According to MACE-MPA-0 (machine-learned potential), intermetallic Gd$_{2}$NiZn$_{3}$ (Pmm2, #25) has a formation energy per atom of -0.4 eV per atom.

According to rev-vdW-DF2, Bi2Sb4Se9 (P-1) has a formation energy per atom of -0.3 eV per atom.

At the HSE06 level, VTi5Al2 (R-3m) (remark: doubtful: it includes the strain energy of another functional's geometry) shows a formation energy per atom of -0.3 eV per atom.

According to optB88-vdW, Sc$_{2}$Bi$_{2}$Sb$_{2}$Te$_{9}$ (Cm, #8) (remark: doubtful: it includes the strain energy of another functional's geometry) has a formation energy per atom of -0.5 eV per atom.

According to r²SCAN+rVV10, NbW$_{2}$S$_{5}$Se (P3m1, #156) has a formation energy per atom of -0.8 eV per atom.

At the r²SCAN+rVV10 level, Pb$_{4}$MgSe$_{2}$Te$_{3}$ (I4mm, #107) shows a formation energy per atom of -0.6 eV per atom.

At the r²SCAN level, Hf3Bi2Sb (Cmcm) shows a formation energy per atom of -0.4 eV per atom.

According to r²SCAN, UGeS (I4/mmm, #139) (remark: doubtful) has a formation energy per atom of -1.2 eV per atom.

According to rSCAN, intermetallic MgZrZn (P4/nmm, #129) has a formation energy per atom of -0.1 eV per atom.

According to PBEsol, HfGeO$_{4}$ (P2$_{1}$/c, #14) has a formation energy per atom of -2.6 eV per atom.

According to LAK, NbSnO$_{4}$ (niobium tin oxide) (Cmmm, #65) (remark: doubtful: it includes the strain energy of another functional's geometry) has a formation energy per atom of -2.4 eV per atom.

At the HSE06 level, SnCd$_{4}$SSe$_{4}$ (R3m, #160) (remark: doubtful: it includes the strain energy of another functional's geometry) shows a formation energy per atom of -0.6 eV per atom.

According to BEEF-vdW, intermetallic NiPtCuAl$_{3}$ (Pmm2, #25) has a formation energy per atom of -0.2 eV per atom.

At the r²SCAN level, U$_{2}$N$_{2}$S (P$\bar{3}$m1, #164) (remark: doubtful) shows a formation energy per atom of -1.9 eV per atom.

According to r²SCAN+D3(BJ)+SOC, intermetallic BaRh$_{2}$Sn (P6$_{3}$/mmc, #194) has a formation energy per atom of -0.5 eV per atom.

At the PBEsol level, Cu2NCl (P-6m2) shows a formation energy per atom of 0.5 eV per atom.

According to PBEsol, intermetallic Nb$_{3}$Co$_{4}$Al (P4/mmm, #123) has a formation energy per atom of -0.3 eV per atom.

At the PBEsol level, K$_{3}$Rb$_{3}$H$_{4}$F$_{2}$ (C2, #5) shows a formation energy per atom of -1.0 eV per atom.

According to rev-vdW-DF2, Bi$_{3}$ScS$_{3}$Te$_{3}$ (Pm, #6) has a formation energy per atom of -0.7 eV per atom.

According to MACE-MPA-0 (machine-learned potential), ZnCdSn$_{4}$O$_{6}$ (zinc cadmium tin oxide) (Pm, #6) has a formation energy per atom of -1.3 eV per atom.

At the PBEsol level, intermetallic MgPbBi$_{2}$ (P4/mmm, #123) shows a formation energy per atom of -0.1 eV per atom.

At the MS0 level, Cd$_{3}$PbS$_{2}$Te$_{2}$ (R3m, #160) (remark: doubtful: it includes the strain energy of another functional's geometry) shows a formation energy per atom of -0.4 eV per atom.

According to PBEsol, Cd$_{7}$PbS$_{7}$Se (R3m, #160) has a formation energy per atom of -0.6 eV per atom.

According to rev-vdW-DF2, HfSnPtSe$_{6}$ (hafnium tin platinum selenide) (R3, #146) has a formation energy per atom of -0.6 eV per atom.

According to LDA, intermetallic RhCo$_{6}$Pt (P$\bar{6}$m2, #187) has a formation energy per atom of 0.0 eV per atom.

According to r²SCAN, BiSO (I4/mmm, #139) has a formation energy per atom of -0.9 eV per atom.

At the rev-vdW-DF2 level, intermetallic PtAgIr$_{6}$ (P4/mmm, #123) (remark: doubtful: it includes the strain energy of another functional's geometry) shows a formation energy per atom of 0.3 eV per atom.

According to rVV10, CSe$_{2}$ (Cmce, #64) has a formation energy per atom of 0.7 eV per atom.

According to LDA, Sr$_{2}$Co$_{3}$O$_{5}$ (strontium cobalt oxide) (Cmmm, #65) (remark: doubtful: it includes the strain energy of another functional's geometry) has a formation energy per atom of -1.9 eV per atom.

At the MACE-MPA-0 (machine-learned potential) level, AgPSe (Pnma, #62) shows a formation energy per atom of -0.1 eV per atom.

At the PBEsol level, MoMn3B4 (Pm) shows a formation energy per atom of -0.5 eV per atom.

According to optPBE-vdW, Sr$_{2}$Cu$_{2}$TiSe$_{5}$ (strontium copper titanium selenide) (C2/m, #12) (remark: doubtful: it includes the strain energy of another functional's geometry) has a formation energy per atom of -1.2 eV per atom.